Simulation summary

a-Ga-Zn-O (cation ratio Ga:Zn = 5:1), Ga atom (bonded to 4 O at 1.80 to 1.89 Å) (the higher in coupling of 2 such), defect-free, melt-quenched sample 4
functional: r2SCAN with semicore states
remark: such values missed their lab check; a learned potential made the glass
quadrupole interaction constant C_Q of the ⁷¹Ga nucleus: 18.3 MHz

a-Ga-Zn-O (cation ratio Ga:Zn = 2:1), Ga atom (bonded to 4 O; 3.78 Å from the defect) at interstitial H (charge -1; as a hydroxyl; nearest metals Ga at 2.3 Å, Zn at 2.4 Å, Ga at 2.5 Å, Ga at 2.5 Å and Zn at 2.7 Å)
functional: LAK on r2SCAN geometries
remark: such values missed their lab check; a learned potential made the glass; metals trap two of the electrons; includes a lasting rearrangement of the glass
quadrupole interaction constant C_Q of the ⁷¹Ga nucleus: 16.9 MHz

a-In-Ga-O (cation ratio In:Ga = 1:5), Ga atom (bonded to 4 O; 2.54 Å from the defect) at interstitial H (charge +1; as a hydroxyl; nearest metals Ga at 2.2 Å, Ga at 2.5 Å, In at 2.6 Å, Ga at 2.8 Å and Ga at 3.0 Å)
functional: DFT-r2SCAN
remark: such values missed their lab check; a learned potential made the glass
quadrupole interaction constant C_Q of the ⁷¹Ga nucleus: -20.0 MHz
quadrupole asymmetry parameter η: 0.22

Ga<sub>2</sub>O<sub>3</sub> with an amorphous structure, Ga atom (bonded to 4 O; 2.66 Å from the defect) at an O vacancy holding one H (charge -1; as H on metal; the missing O was bonded to 3 Ga; nearest metals Ga at 2.0 Å, Ga at 2.0 Å, Ga at 2.6 Å, Ga at 2.7 Å and Ga at 3.0 Å)
functional: DFT-r2SCAN
remark: such values missed their lab check; a learned potential made the glass; metals trap two of the electrons
quadrupole interaction constant C_Q of the ⁷¹Ga nucleus: 9.3 MHz
quadrupole asymmetry parameter η: 0.64

a-In-Ga-O (cation ratio In:Ga = 1:1), Ga atom (bonded to 5 O at 1.87 to 2.02 Å), defect-free, melt-quenched sample 8
functional: LAK on r2SCAN geometries
remark: such values missed their lab check; a learned potential made the glass
quadrupole interaction constant C_Q of the ⁷¹Ga nucleus: 15.6 MHz

amorphous In-Ga-Zn oxide (In:Ga:Zn = 1:4:1), Ga atom (bonded to 4 O; 2.64 Å from the defect) at an O vacancy holding two H (charge 0; as two H on metals; the missing O was bonded to 1 In, 1 Ga and 1 Zn; nearest metals Ga at 1.7 Å, Zn at 2.1 Å, In at 2.3 Å, Ga at 3.3 Å and Ga at 3.7 Å)
functional: DFT-r2SCAN
remark: such values missed their lab check; a learned potential made the glass
quadrupole interaction constant C_Q of the ⁷¹Ga nucleus: -13.5 MHz
quadrupole asymmetry parameter η: 0.66

a-In-Ga-O (cation ratio In:Ga = 1:2), Ga atom (bonded to 4 O; 3.14 Å from the defect) at an O vacancy holding one H (charge +1; as H on metal; the missing O was bonded to 2 In and 1 Ga; nearest metals Ga at 1.9 Å, In at 2.7 Å, Ga at 3.0 Å, Ga at 3.2 Å and In at 3.2 Å)
functional: HSE06 on r2SCAN geometries
remark: such values missed their lab check; a learned potential made the glass; the sign means little, as η is near 1
quadrupole interaction constant C_Q of the ⁷¹Ga nucleus: -13.9 MHz

a-InGaZnO (In:Ga:Zn = 1:3:2), Ga atom (bonded to 4 O at 1.80 to 1.87 Å), defect-free, melt-quenched sample 8
functional: LAK on r2SCAN geometries
remark: such values missed their lab check; a learned potential made the glass
quadrupole interaction constant C_Q of the ⁷¹Ga nucleus: -14.8 MHz

InGaZnO<sub>4</sub> (amorphous, low density, 5.24 g/cm³), Ga atom (with a share of the trapped electrons; neighbours O at 1.88, 1.90 and 1.91 Å; nearest metal Ga at 2.56 Å; 1.63 Å from the defect) at an O vacancy with one H 2.8 Å away (charge -1; as H on metal; the missing O was bonded to 2 Ga and 2 Zn; the metals nearest to the vacant site are Ga at 1.5 Å, Ga at 1.6 Å, Zn at 2.5 Å, Zn at 2.8 Å and Ga at 3.6 Å)
functional: DFT-r2SCAN
remark: such values missed their lab check; a learned potential made the glass; metals trap two of the electrons, and in HSE06 such forms are almost never as stable as charge +1
quadrupole interaction constant C_Q of the ⁷¹Ga nucleus: 17.2 MHz
quadrupole asymmetry parameter η: 0.29

a-InGaZnO (In:Ga:Zn = 3:2:1), Ga atom (neighbours O at 1.84, 1.87, 1.87 and 1.92 Å; nearest metal In at 3.17 Å; 2.46 Å from the defect) at interstitial H (charge +1; as a hydroxyl; nearest metals Zn at 2.4 Å, Ga at 2.5 Å, Zn at 2.5 Å, In at 2.9 Å and In at 3.1 Å)
functional: HSE06 on r2SCAN geometries
remark: such values missed their lab check; a learned potential made the glass
quadrupole interaction constant C_Q of the ⁷¹Ga nucleus: 15.3 MHz
quadrupole asymmetry parameter η: 0.48

amorphous In-Ga-Zn oxide (In:Ga:Zn = 2:3:1), Ga atom (neighbours O at 1.84, 1.89 and 1.90 Å; H at 1.62 Å; nearest metal Ga at 3.01 Å; 1.62 Å from the defect) at an O vacancy holding two H (charge +2; as one H on metal and a hydroxyl; the missing O was bonded to 1 In, 2 Ga and 1 Zn; nearest metals Ga at 1.8 Å, Ga at 2.3 Å, In at 2.4 Å, Zn at 2.8 Å and Ga at 3.4 Å)
functional: HSE06 on r2SCAN geometries
remark: such values missed their lab check; a learned potential made the glass; the sign means little, as η is near 1
quadrupole interaction constant C_Q of the ⁷¹Ga nucleus: 13.1 MHz
quadrupole asymmetry parameter η: 0.91

a-In-Ga-O (cation ratio In:Ga = 2:1), Ga atom (with a share of the trapped electrons; neighbours O at 1.90, 1.96, 2.02 and 2.07 Å; nearest metal In at 2.71 Å; 4.5 Å from the defect) at interstitial H (charge -1; as a hydroxyl; nearest metals Ga at 2.3 Å, Ga at 2.4 Å, In at 2.6 Å, In at 2.8 Å and Ga at 3.0 Å)
functional: DFT-r2SCAN
remark: such values missed their lab check; a learned potential made the glass; it may ionize in a larger cell; metals trap two of the electrons, and in HSE06 such forms are almost never as stable as charge +1; includes a lasting rearrangement of the glass
quadrupole interaction constant C_Q of the ⁷¹Ga nucleus: 5.5 MHz
quadrupole asymmetry parameter η: 0.28